Task: estimate the HSE06 + Boltzmann transport with a constant mean free path result for hexagonal Laves phase LuOs2 (crystal structure from r2SCAN) (remark: not checked against measurements).
Answer: transverse ordinary magnetoresistance Δρ/ρ_0 (three-axis mean, B × mean free path = 100 T·nm) 1.4 %, transverse ordinary magnetoresistance Δρ/ρ_0 (three-axis mean, B × mean free path = 1000 T·nm) 41 %, longitudinal orbital magnetoresistance Δρ/ρ at Bℓ = 100 T nm, averaged over three axes 0.64 % and longitudinal orbital magnetoresistance Δρ/ρ at Bℓ = 1000 T nm, averaged over three axes 14 %

Q: What does r²SCAN+rVV10 give for the etch step *HfF4 + *O + HF(g) + H2O(g) → *HfF4-F + *O-H + H2O(g) (HF splitting its H-F bond over HfF4 and O, with H2O as the proton's relay) on fluorinated (-111)-oriented slab of monoclinic HfO2 with 18.3 × 10¹⁴ fluorine atoms per cm² (bonded neighbors of one Hf in the initial state: O (1.96, 1.98, 2.22 Å), F (2.01, 2.05, 2.14, 2.34 Å), lateral cell area 1.31 nm²) (remark: not checked against measurements; other bonds change too; the surface is metastable, as it has a lower form)?
A: The net reaction energy including product desorption, relative to the separated reactants is 0.45 eV and the ΔE (separated reactants → separated products, best site) is -0.11 eV.

Q: What does DFT-r2SCAN give for TiN (Fm-3m) (strained along the (111) plane normal, no lateral cell relaxation) (remark: past the first instability in r2SCAN)?
A: The in-plane normal stress σ_[1-10] at σ_max (+ for tension) is 12.3 GPa, the in-plane normal stress component orthogonal to [1-10] at the stress maximum (positive if tensile) is 12.3 GPa, the shortest interatomic distance d(Ti–N) at the highest stress for pairs that were neighbours before straining is 2.47 Å and the length of the longest original Ti–N bond at the stress maximum is 2.47 Å.

Q: What does DFT (LDA) give for Ba-doped monoclinic HfO2 (P21/c) with Ba on 3.12% of cation sites and charge-compensating vacancies on 1.56% of O sites (Hf31BaO63 SQS supercell, one configuration, matched to the polar phase's (001) plane at +1% biaxial strain, own lowest-energy orientation) (remark: not checked against measurements)?
A: The pseudocubic short-axis length is 5.028 Å, the intermediate pseudocubic lattice parameter is 5.177 Å and the length of the longest pseudocubic cell edge is 5.254 Å.

Q: What does DFT-r2SCAN give for fluorite AuAl2(110) with a flat, clean surface (153 Å² surface cell) (remark: the bare face reconstructs in this cell)?
A: The relaxation of the surface layer spacing d_12 (positive if it expands) is -1.5 %.

Q: What does ωB97M-V//ωB97X-D3(BJ) give for the gas-phase dissociation Se(SiMe3)Cl⁻ → SeCl⁻ + SiMe3 (remark: not checked against measurements)?
A: The dissociation energy (T = 0 K) is 2.78 eV.

Task: estimate the LAK on r²SCAN geometries result for an O atom (bonded to 1 Ga and 2 Zn; 3.74 Å from the defect) at interstitial H (charge -1; as a hydroxyl; nearest metals Ga at 2.3 Å, Ga at 2.6 Å, In at 2.9 Å, Ga at 2.9 Å and Zn at 3.0 Å) in amorphous InGaZnO4 (cooled at 270 K/ps) (remark: such values missed their lab check; a learned potential made the glass; metals trap two of the electrons, and in HSE06 such forms are almost never as stable as charge +1; includes a lasting rearrangement of the glass).
Answer: ¹⁷O quadrupole coupling C_Q (eQV_zz/h) 4.60 MHz

Q: What does ωB97X-D3(BJ) give for the gas-phase abstraction TS connecting the reactants Si(CH3)4 + OH to the products Si(CH2)(CH3)3 + H2O (on the doublet potential energy surface)?
A: The breaking C–H bond length is 1.19 Å, the Mayer bond index of the breaking C···H bond is 0.71, the length of the forming O–H bond is 1.38 Å and the Mayer bond order of the forming O-H bond is 0.34.